Simulation summary

a 4-atom Pt cluster on bare monoclinic HfO2(-111), lowest form found, unreacted with the surface by HSE06+D3(BJ)//r2SCAN+rVV10 (remark: the same calculation in r2SCAN+rVV10 missed its lab check; rests on an intact structure that is metastable against reacting with the surface) → average adatom–adatom binding energy per atom of the cluster, isolated-adatom reference (positive = attractive) 1.23 eV
5-atom copper nucleus on the graphene surface, most favorable adsorption geometry found, cluster unreacted with the surface by PBEsol (remark: the same calculation in r2SCAN+rVV10 missed its lab check) → average adatom–adatom binding energy per atom of the cluster, isolated-adatom reference (positive = attractive) 1.63 eV, binding energy of one atom to the rest of the adsorbed cluster, relative to an isolated adatom (positive if bound) 2.17 eV, energy per atom above the bulk-metal reference 1.90 eV, average binding energy per atom of the supported cluster, free-atom reference (positive = bound) 2.18 eV, reaction energy for dissociation into adsorbed fragments of 3 and 2 atoms 1.87 eV
Sn cluster with 6 atoms on Ru(0001), most favorable adsorption geometry found, cluster unreacted with the surface by r2SCAN+rVV10 (remark: this method missed its lab check) → average adatom–adatom binding energy per atom of the cluster, isolated-adatom reference (positive = attractive) 0.17 eV, average binding energy per atom of the supported cluster, free-atom reference (positive = bound) 4.87 eV, reaction energy for dissociation into adsorbed fragments of 4 and 2 atoms 0.22 eV, reaction energy for dissociation into adsorbed fragments of 3 and 3 atoms 0.19 eV
Pt 3-atom cluster supported on TiN(111) with a complete O layer occupying the next layer of N sites, most favorable adsorption geometry found, cluster unreacted with the surface by PBEsol (remark: the same calculation in r2SCAN+rVV10 missed its lab check; a much lower form may have been missed; rests on an intact structure that is metastable against reacting with the surface; an idealized termination) → average adatom–adatom binding energy per atom of the cluster, isolated-adatom reference (positive = attractive) 1.62 eV, binding energy of one atom to the rest of the adsorbed cluster, relative to an isolated adatom (positive if bound) 3.16 eV, energy per atom above the bulk-metal reference 2.76 eV
Au cluster with 2 atoms on Ta(110), most favorable adsorption geometry found, cluster unreacted with the surface by r2SCAN+rVV10 (remark: this method missed its lab check) → average adatom–adatom binding energy per atom of the cluster, isolated-adatom reference (positive = attractive) -0.04 eV, binding energy of one atom to the rest of the adsorbed cluster, relative to an isolated adatom (positive if bound) -0.07 eV, energy per atom above the bulk-metal reference -0.91 eV, average binding energy per atom of the supported cluster, free-atom reference (positive = bound) 4.73 eV
4-atom Rh cluster on the bare α-Al2O3(0001) surface, most favorable adsorption geometry found, cluster unreacted with the surface by HSE06+D3(BJ)//r2SCAN+rVV10 (remark: the same calculation in r2SCAN+rVV10 missed its lab check; the flat form isn't level) → average adatom–adatom binding energy per atom of the cluster, isolated-adatom reference (positive = attractive) 1.06 eV, average binding energy per atom of the supported cluster, free-atom reference (positive = bound) 2.97 eV, reaction energy for dissociation into adsorbed fragments of 2 and 2 atoms 2.05 eV
cluster of 2 Ru atoms on the clean β-Si3N4(0001) surface, most favorable adsorption geometry found, cluster unreacted with the surface by r2SCAN+rVV10 (remark: this method missed its lab check; the surface is metastable, as it has a lower form) → average adatom–adatom binding energy per atom of the cluster, isolated-adatom reference (positive = attractive) 0.09 eV, binding energy of one atom to the rest of the adsorbed cluster, relative to an isolated adatom (positive if bound) 0.18 eV, energy per atom above the bulk-metal reference 1.26 eV, average binding energy per atom of the supported cluster, free-atom reference (positive = bound) 5.41 eV
Ru_2/ZnO(10-10) (wurtzite, bare surface), most favorable adsorption geometry found, cluster unreacted with the surface by PBEsol (remark: the same calculation in r2SCAN+rVV10 missed its lab check; rests on an intact structure that is metastable against reacting with the surface) → average adatom–adatom binding energy per atom of the cluster, isolated-adatom reference (positive = attractive) 1.63 eV, binding energy of one atom to the rest of the adsorbed cluster, relative to an isolated adatom (positive if bound) 3.27 eV, energy per atom above the bulk-metal reference 3.62 eV, average binding energy per atom of the supported cluster, free-atom reference (positive = bound) 4.14 eV